amorphous In-Zn-O with In:Zn = 5:1, In atom (bonded to 5 O; to 4 O without the defect; 3.11 Å from the defect) at an O vacancy (charge +2; the missing O was bonded to 3 In and 1 Zn; nearest metals Zn at 2.1 Å, In at 2.4 Å, In at 2.5 Å, In at 2.6 Å and In at 3.1 Å) by r2SCAN (remark: not checked against measurements; a learned potential made the glass; without the cell's charged background, about 0.2 eV higher per unit of positive charge; with the core hole its sign may differ) => initial-state contribution to the In 1s binding energy shift from the average over In atoms in the defect-free film -0.11 eV, initial-state chemical shift of the In 1s XPS binding energy from the same atom's defect-free value -0.07 eV
(100)-oriented MgO with a clean surface, ligand transfer O* + SOF2 → O-SOF* + F*, which hands F to a top Mg atom (originally bonded to 5 O), A = 1.41 nm² per surface cell by HSE06-D3(BJ)//r2SCAN+rVV10 (remark: not checked against measurements; its electronic state is in doubt; other bonds change too; the saddle may be that of another motion) => transition-state energy relative to the final state, E<sub>TS</sub> − E<sub>FS</sub> 0.78 eV
monoclinic zirconia in P2<sub>1</sub>/c, Ga<sub>Zr</sub>, charge 0, spin 1/2, about C1 symmetry, nucleus: Zr with 7 O at 2.03 to 2.28 Å, 2.28 Å from the atom with the most spin by HSE06 (remark: a lower, rearranged state exists; the isotropic part is numerically unsure by about 3 MHz; the isotropic part lacks core polarization) => ⁹¹Zr isotropic hyperfine coupling constant 9.77 MHz
a-InGaZnO (In:Ga:Zn = 3:1:2), In atom (bonded to 5 O and 1 H; to 6 O without the defect; 2.25 Å from the defect) at an O vacancy holding two H (charge +2; as one H on metal and a hydroxyl; the missing O was bonded to 4 In; nearest metals In at 2.1 Å, In at 2.3 Å, In at 2.3 Å, In at 2.6 Å and Ga at 3.5 Å) by HSE06 on r2SCAN geometries (remark: such values missed their lab check, which had only other elements; a learned potential made the glass) => ¹¹⁵In quadrupolar coupling constant C_Q 139 MHz
GaAs in F-43m, Sn on Ga's site at the As core of the 30° Shockley partial, Burgers vector 1/6⟨112⟩, line along ⟨110⟩, glide plane (111), core structure: glide set, with its core atoms paired along the line, one defect per 16.0 Å of line by HSE06 on r2SCAN geometries (remark: not checked against measurements; includes the potential of a charged line, which depends on the cell) => Fermi level above the bulk VBM at which the defect at the core changes between charge states +1 and -1 0.66 eV
the reaction chd* → cyclo[CH2CHCHCHCHCH]* + H* on Ir(111) precovered with 1.9 (Cp) per nm², 1.61 nm² cell, chd: 1,3-cyclohexadiene by harmonic transition-state theory on optB88-vdW//rev-vdW-DF2 (remark: the same calculation in rev-vdW-DF2 missed its lab check on clean surfaces' barriers; the layer has a lower arrangement that the search missed; may be too fast, as any rise to the separated fragments isn't counted) => log10 of the rate constant of the forward reaction in s⁻¹ at 200 °C 6.4, log10 of the rate constant of the forward reaction in s⁻¹ at 300 °C 7.6, log10 of the rate constant of the forward reaction in s⁻¹ at 400 °C 8.4
α-cristobalite SiO2(101) with 4.9 single silanols per nm², etch step (*CH2)(*O)2SiF + H(g) → (*CH2)(*O)SiHF + *O• (H• breaking the Si-O back bond, from the Si side; CH2 in place of one of the site's O neighbours), 1.63 nm² cell by r2SCAN+rVV10 (remark: this method missed its lab check on barriers; a lower path may exist; semilocal DFT tends to lower or remove radicals' barriers; the saddle may be that of another motion) => E<sub>a</sub> (from the adsorbed state) 2.10 eV, energy of the transition state with respect to the infinitely separated reactants 2.01 eV, back-reaction barrier 0.05 eV, effective barrier (largest energy rise from an earlier to a later state along the pathway) 2.10 eV
TS1 for cleavage of the Si–N bond of SiF<sub>3</sub>–NHSiH<sub>3</sub> (silicon nitride cluster model) by aqueous H<sub>3</sub>PO<sub>4</sub>, 6 further explicit waters, etchant at 1 mol/L, associative path; at this point: Si-O forms by B3LYP-D4/C-PCM => r(Si–N_leaving) 1.680 angstrom, unsigned wavenumber of the imaginary mode 92 1/cm, length of the forming Si–O bond 2.345 angstrom, ∠(incoming group···central atom–leaving group) 85 °